Computed values

crystal  space group  functional  result
K1 Te3 U1 Zn1  P2$_1$/m, no. 11  r²SCAN+rVV10  d$_{NN}$(Zn–Te) 2.61 Å; d$_{NN}$(U–Te) 3.13 Å; d$_{NN}$(K–Te) 3.48 Å
TlAg2OsCl8  P-1  r²SCAN+rVV10  ΔH$_f$ -0.8 eV/atom
Ga1 Mn1 Ni2  Fm-3m, no. 225  DFT (r2SCAN)  g(E$_F$) 0.81 per eV per atom
F8 Hg1 K1 Pd2  P-1, no. 2  DFT (r2SCAN)  ΔH$_f$ -1.7 eV/atom